* RbCaCl3 (P4/mbm): mTASK theoretical band gap 8.31 eV
* LaRuSi2 (P21/m), (010)-oriented surface, 4.1 Å thick: HISS+SOC theoretical band gap 0.00 eV
* La6IrCo (R-3), (10-10) surface, 7.8 Å film: HSE06 theoretical band gap 0.00 eV
* In5N2P2Sb (I-4m2): HSE06 theoretical band gap 0.00 eV
* C40 TaGe2, (0001)-oriented surface, 6.7 Å thick: PBEsol theoretical band gap 0.00 eV [measured: bulk TaGe2 (C40, P6222): band gap = 0 eV (a metal, no gap)]
* Na2PdH6 (Fm-3m), (111)-oriented surface, 8.3 Å thick: HSE06 theoretical band gap 4.30 eV
* Co3Pt4Cu (P4/mmm), (110)-oriented surface, 3.8 Å thick: r2SCAN+rVV10 theoretical band gap 0.00 eV
* InAg3Ga4S8 (P4/m): HSE06 theoretical band gap 0.98 eV
* BaPdInSn2, (100) film, about 10 Å thick (on the ordered crystal's own axes), with Al for the outermost In: r²SCAN theoretical band gap 0.00 eV
* CrNiP (Pnma), (010)-oriented surface, 7.0 Å thick: HSE06 (remark: not the ground state) theoretical band gap 0.00 eV
* MnGeO3 (C2/c), (001)-oriented surface, 5.2 Å thick: HSE06 (remark: not the ground state) theoretical band gap 2.94 eV
* In3GaN2As2 (Cm), (010)-oriented surface, 7.7 Å thick: PBEsol theoretical band gap 0.68 eV